First-principles data

TiMoN2 (space group P-3m1), (10-10) surface, 4.9 Å film by LDA => work function φ 4.61 eV
Y2C2IBr, sheet by GGA-PBE (remark: doubtful) => work function φ 4.54 eV
ReMoO6, sheet by GGA-PBE (remark: doubtful) => work function φ 6.51 eV
NiPtCo (space group No. 10), (001) facet, t_film = 12.8 Å by vdW-DF-cx => work function φ 4.97 eV